Simulation summary

- Hf3TaN4 (space group P4/mmm): WC theoretical band gap 0.00 eV
- BaCdOPo (space group P6₃mc): TASK effective mass of electrons 0.18 mₑ
- YTlSTe (space group R3m): PBEsol ΔEf -1.25 eV/atom
- ilmenite-type zinc metasilicate (space group R3̄): MACE-MPA-0 (machine-learned potential) lowest zone-centre optic mode frequency (negative when imaginary) 127.7 cm^-1